Simulation summary

r2SCAN+rVV10 run on Ge(111) surface with each topmost Ge atom bonded to one H atom, etch step (*Ge)SiF3 → *GeF + SiF2(g) (SiF2 leaving), 1.25 nm² surface cell finished: Δμ⊥ per cell (outward positive, post-step minus pre-step surface, any gas product gone) = 0.05 e Å